{"compound": "(100) PaRu3B surface", "space_group": "Pm-3m", "method": "r²SCAN", "E_vac − E_F [eV]": 3.53}
{"compound": "LiHf3N4", "space_group": "Pm-3m", "method": "r²SCAN", "V/N [Å3/atom]": 11.0}
{"compound": "Ba3Al6Si2O16", "space_group": "C2", "system": "(100) surface", "method": "r²SCAN", "surface energy γ [J/m²]": 1.24}
{"compound": "FeRu5B12", "space_group": "Pmm2", "method": "r²SCAN", "heat of formation [eV per atom]": -0.27}
{"compound": "(10-14) Ca3Al2C2O2 surface", "space_group": "R-3m", "method": "r²SCAN", "surface energy γ [J/m²]": 1.37}
{"compound": "Ga5Al5BiSb7As2", "space_group": "P1", "method": "r²SCAN", "net spin moment [μB/atom]": 0.00}
{"compound": "MoPO4", "space_group": "Cmcm", "method": "r2SCAN+U, with HSE06's ε∞", "total (electronic + ionic) dielectric constant": 6.9}
{"compound": "Mg5Ga6O14", "space_group": "Pmma", "method": "r²SCAN", "modulus of rigidity (G) [GPa]": 97, "elastic modulus [GPa]": 246}
{"compound": "KNbO2F", "space_group": "P4/mmm", "system": "(102) surface", "method": "r²SCAN", "surface energy γ [J/m²]": 0.81}
{"compound": "HgZn7Se4S4", "space_group": "P-42m", "method": "r²SCAN", "V/N [Å3/atom]": 21.8}
{"compound": "Hf3Zr4TiO16", "space_group": "I-4m2", "method": "r²SCAN", "clamped-ion dielectric permittivity ε(∞)": 5.11, "wavenumber of the softest optical phonon [cm⁻¹]": 97, "maximum zone-center phonon frequency with LO-TO splitting [cm⁻¹]": 760}
{"compound": "Zn2MnS3", "space_group": "Imm2", "method": "r²SCAN", "V/N [Å3/atom]": 20.2}
{"compound": "Fe2GeS4", "space_group": "I-42m", "observed": "Fe2GeS4 (Pnma): band gap = 1.36 eV (direct)", "method": "HSE06", "calculated min. direct gap [eV]": 2.71}
{"compound": "(20-1) SmAcBe2O5 surface", "space_group": "C2", "method": "r²SCAN", "remark": "4f levels left out", "ionization potential [eV]": 5.13}
{"compound": "NF3", "space_group": "P63", "method": "r2SCAN+rVV10", "heat of formation [eV per atom]": -0.56}
{"compound": "PtSnS4", "space_group": "R-3m", "method": "r2SCAN+rVV10", "net spin moment [μB/atom]": 0.00}